Crystal & Space group & System & Method & Remark & Result \\
\hline
orthorhombic InAl$_2$NAs$_2$ & Imm2, No. 44 & under biaxial strain of -1.5% in the (100) plane & PET-OMat-S (machine-learned potential) & without LO-TO splitting & maximum zone-center phonon frequency (no LO-TO splitting) 721 cm-1 \\
hexagonal Sc$_3$Al$_4$Ge$_2$ & P$\bar{6}$2m, No. 189 & - & hybrid DFT (HSE06) & - & calculated E$_{gap}$ 0.00 eV \\
tetragonal ZrAgCu & I4mm, No. 107 & - & BEEF-vdW & without LO-TO splitting & maximum zone-center phonon frequency (no LO-TO splitting) 198 cm-1 \\
cubic HgZn$_3$S$_4$ & P$\bar{4}$3m, No. 215 & - & DD-r2SCANH & - & calculated lowest direct bandgap 2.612 eV \\